## LaTaO₄ in #15
r2SCAN results
effective mass mn* for electrons 5° away from the c axis: 1.1 m₀
me* along b: 1.9 m₀
me* (5° from a*): 2.1 m₀

## NpHTeI in #160
r2SCAN+rVV10 results
principal component of the electric field gradient at the iodine site: 7.08 ×10²¹ V/m²
quadrupole asymmetry parameter for iodine: 0.00
absolute value of the nuclear quadrupole coupling constant of iodine: 118 MHz
highest ν_NQR(I): 35.3 MHz

## ThCr2Si2-type TlCo₂S₂
r2SCAN results
principal component of the electric field gradient at the thallium site: -1.08 ×10²¹ V/m²
quadrupole asymmetry parameter for thallium: 0.00
principal component of the electric field gradient at the cobalt site: 1.85 ×10²¹ V/m²
quadrupole asymmetry parameter for cobalt: 0.00
absolute value of the nuclear quadrupole coupling constant of cobalt: 18.7 MHz
highest ν_NQR(Co): 4.02 MHz

## CaGd₄O₇ in #2
r2SCAN results
magnetisation μ0M: 0.23 T